compound, method, states at the Fermi level per eV per atom of its element (La 5d), states at the Fermi level per eV per atom of its element (La 4f), states at the Fermi level per eV per atom of its element (Al 3p), states at the Fermi level per eV per atom of its element (N 2p)
antiperovskite AlLa3N, r²SCAN+rVV10, 0.58, 0.056, 0.24, 0.033